Task: estimate the HSE06 with spin-orbit coupling result for thallium silver selenide (TlAgSe) (space group Pnma).
Answer: difference between the direct and fundamental band gaps (HSE06+SOC) 0.10 eV and spin–orbit lowering of the HSE06 gap Eg 0.15 eV

Task: estimate the the study of a magnetic slab (r2SCAN) result for strontium nickel oxide (Sr₂NiO₄) (space group I4/mmm) (face: (0 0 1)).
Answer: increase in the most magnetic element's local moment at the surface -0.08 μB

Task: estimate the DFT-r2SCAN result for dmitryivanovite (CaAl₂O₄).
Answer: compression modulus 90 GPa

Task: estimate the DFT-HSE06 result for Cu2RhIrRe2S8 (space group I-4).
Answer: ΔEf -0.61 eV/atom

Task: estimate the DFT-r2SCAN result for iron aluminum nitride (FeAl₃N₄) (space group P3m1).
Answer: ΔEf -1.23 eV/atom

Task: estimate the r2SCAN+rVV10 result for indium selenide (InSe) (space group I4/m).
Answer: density 5.13 g/cm³, decomposition energy ΔEd (compound minus competing phases) 39 meV per atom and crystal binding energy relative to isolated atoms 3.29 eV/atom
In experiments on InSe (phase not stated), the density is 5.55 g/cm³.

Task: estimate the r2SCAN+rVV10 result for the Ag-Ga-Sn compound AgGaSn₇ (space group P4̄3m).
Answer: ΔEf 0.08 eV/atom

Task: estimate the DFT-r2SCAN result for C1 S1 Sc2 (space group R3̄m).
Answer: total magnetic moment per atom 0.00 Bohr magnetons per atom

Task: estimate the DFT-r2SCAN result for Ba3 Se5 Si1 (space group P6₃mc).
Answer: total magnetic moment per atom 0.00 Bohr magnetons per atom

Q: What does r2SCAN+rVV10 give for NiScAlS4 (space group Pnma)?
A: The mean atomic volume is 19.1 Å3/atom.

Task: estimate the r2SCAN+U result for CaSmNiFeO6 (space group R3).
Answer: density 6.18 g/cm³, decomposition energy ΔEd (compound minus competing phases) 14 meV per atom and N(EF) 0.05 per eV per atom

Q: What does r2SCAN+U give for nickel molybdenum oxide (Ni₂MoO₅) (space group P1̄)?
A: The density is 5.51 g/cm³ and the decomposition energy ΔEd (compound minus competing phases) is 118 meV per atom.

Q: What does DFT-r2SCAN give for BaNi2Cu2Au2ZnSn2 (space group R-3m)?
A: The mean atomic volume is 19.0 Å3/atom.

Task: estimate the DFT-r2SCAN result for Ba2CoS3 (space group Pnma).
Answer: ΔEf -1.79 eV/atom

Task: estimate the r2SCAN+rVV10 result for Sb1 Se2 (space group C2/m).
Answer: total magnetic moment per atom 0.00 Bohr magnetons per atom

Task: estimate the r2SCANh result for LiMg2MnN4 (space group Pmn21).
Answer: theoretical band-gap energy 1.74 eV

Q: What does DFT-r2SCAN give for I1 La4 O4 Sb1 (space group C2/m)?
A: The mean atomic volume is 22.8 Å3/atom.

Task: estimate the r2SCAN+rVV10 result for thorium selenide (ThSe₂) (space group Pnma).
Answer: total magnetic moment per atom 0.00 Bohr magnetons per atom

Task: estimate the DFT-r2SCAN result for a (302̄)-oriented surface of Fe-Co-Al compound Fe₅Co₂Al₇ (space group P2/m).
Answer: WF 4.71 eV

Task: estimate the DFT-HSE06 result for Mg2SnGeP4 (space group I-4) (carriers: electrons).
Answer: minimum direct CB1–CB2 splitting near the CBM (HSE06, up to 5 eV) 0.10 eV

Q: What does DFT-r2SCAN give for Ba6 Li1 Nb8 O30 Ru2(011) surface (space group Amm2)?
A: The surface formation energy is 1.16 J/m².

Q: What does r2SCAN+rVV10 give for a (112)-oriented surface of thallium bismuth telluride (Tl₉BiTe₆) (space group I4/m)?
A: The surface formation energy is 0.36 J/m².

Task: estimate the r2SCAN+U, by a search for non-collinear orders result for cesium lanthanum iron oxide (CsLaFe₁₂O₂₀) (space group F23).
Answer: net magnetic moment (non-collinear calculation) 0.00 μB per formula unit

Task: estimate the r2SCAN+U result for copper zinc iron oxide (Cu₃ZnFe₈O₁₆) (space group P1).
Answer: total magnetic moment per atom 0.46 Bohr magnetons per atom